Calculated properties

With RPA@r2SCAN, we obtain for ZnSc2SnO6 (zinc scandium tin oxide) (R3, rhombohedral) (remark: doubtful: it includes the strain energy of another functional's geometry) a ΔHf of -2.8 eV per atom.

With DFT-r2SCAN, we obtain for NbRu3O8 (niobium ruthenium oxide) (C2/m, monoclinic) ((001) plane strained biaxially by +2%, remaining dimensions unchanged) a density of electronic states g(E) within roughly 0.4 eV on either side of the Fermi level of 0.678 states/eV per atom, an E_strain of 14.68 meV/atom and an average in-plane stress (tensile positive) of 10.90 GPa.